Calculated properties

According to r2SCAN on r2SCAN+rVV10 geometries, a freestanding (110)-oriented rutile TiO2 (P42/mnm) film 6 cation layers thick (Sc-doped on Ti sites in a 2×1 cell, 2 Sc and 1 O vacancy per 38 Å² cell, bare, dopants in the outermost cation layer) (remark: the same calculation in r2SCAN+rVV10 missed its lab check) has a segregation energy from the film center, negative if favorable of -0.321 eV per Sc.
According to r2SCAN+rVV10//rev-vdW-DF2, SiIN(CH3)2(ads) → SiN(CH3)2(ads) + I(ads) on Ti5Si3(0001) with mixed Si/Ti termination (remark: not checked against measurements; run without spin, with rev-vdW-DF2's change with spin added; the program warned about an electronic state) has an energy change of the surface reaction, each species adsorbed on its own of -0.99 eV.